First-principles data

When monoclinic Tl8S3Cl2 (C2/m) is calculated with a fit to the RPA's screening (on r2SCAN's bands), the range-separation parameter is 1.14 Å⁻¹.
We ran a fit to the RPA's screening (on r2SCAN's bands) on trigonal Sr3Al3Ge2SbO14 (P321) and found that its range-separation parameter is 1.40 Å⁻¹.
When Mg2CdTeSe2 (Cmc21) is calculated with a fit to the RPA's screening (on r2SCAN's bands), the range-separation parameter is 1.14 Å⁻¹.
We ran a fit to the RPA's screening (on r2SCAN's bands) on monoclinic K2CdSnO4 (C2) and found that its range-separation parameter is 1.32 Å⁻¹.
We ran a fit to the RPA's screening (on r2SCAN's bands) on Sr6BiAl(BO3)6 (R-3) and found that its range-separation parameter is 1.42 Å⁻¹.
We ran a fit to the RPA's screening (on r2SCAN's bands) on beta-GaAlO3 and found that its range-separation parameter is 1.47 Å⁻¹.
We ran a fit to the RPA's screening (on r2SCAN's bands) on FeSi-type RuSi (P213) and found that its range-separation parameter is 1.51 Å⁻¹.
When KLaNb2O7 (Amm2) is calculated with a fit to the RPA's screening (on r2SCAN's bands), the range-separation parameter is 1.35 Å⁻¹.
When MgCd2Te3 (Cc) is calculated with a fit to the RPA's screening (on r2SCAN's bands), the range-separation parameter is 1.12 Å⁻¹.
When rhombohedral PbGeO3 (lead metagermanate) (R-3) is calculated with a fit to the RPA's screening (on r2SCAN's bands), the range-separation parameter is 1.24 Å⁻¹.
We ran a fit to the RPA's screening (on r2SCAN's bands) on monoclinic K2Mo3O10 (potassium trimolybdate) (C2/c) and found that its range-separation parameter is 1.32 Å⁻¹.
We ran a fit to the RPA's screening (on r2SCAN's bands) on trigonal GaGeO3 (P-31m) and found that its range-separation parameter is 1.37 Å⁻¹.
When orthorhombic Dy3GaO6 (Cmc21) is calculated with a fit to the RPA's screening (on r2SCAN's bands), the range-separation parameter is 1.41 Å⁻¹.
When Cu2CdGeS4 (I-42m) is calculated with a fit to the RPA's screening (on r2SCAN's bands), the range-separation parameter is 1.27 Å⁻¹.
We ran a fit to the RPA's screening (on r2SCAN's bands) on Sb2Se2S (Pnma) and found that its range-separation parameter is 1.20 Å⁻¹.
We ran a fit to the RPA's screening (on r2SCAN's bands) on orthorhombic ordered Hg0.25Zn0.75Te (Pmn21) and found that its range-separation parameter is 1.16 Å⁻¹.
When orthorhombic CaSi2O5 (Pbam) is calculated with a fit to the RPA's screening (on r2SCAN's bands), the range-separation parameter is 1.52 Å⁻¹.
When CsHS3 (P21) is calculated with a fit to the RPA's screening (on r2SCAN's bands), the range-separation parameter is 1.20 Å⁻¹.
When orthorhombic LiCaAs (Pnma) is calculated with a fit to the RPA's screening (on r2SCAN's bands), the range-separation parameter is 1.19 Å⁻¹.
We ran a fit to the RPA's screening (on r2SCAN's bands) on orthorhombic BaNb2O6 (barium metaniobate) (Pbam) and found that its range-separation parameter is 1.38 Å⁻¹.
We ran a fit to the RPA's screening (on r2SCAN's bands) on rhombohedral CuSbS3 (R-3) and found that its range-separation parameter is 1.26 Å⁻¹.
We ran a fit to the RPA's screening (on r2SCAN's bands) on orthorhombic ZnCrO4 (zinc chromate) (Cmcm) and found that its range-separation parameter is 1.39 Å⁻¹.
When cubic ordered CdSe0.25S0.75 (P-43m) is calculated with a fit to the RPA's screening (on r2SCAN's bands), the range-separation parameter is 1.21 Å⁻¹.
We ran a fit to the RPA's screening (on r2SCAN's bands) on orthorhombic Sc3BO6 (Pnma) and found that its range-separation parameter is 1.46 Å⁻¹.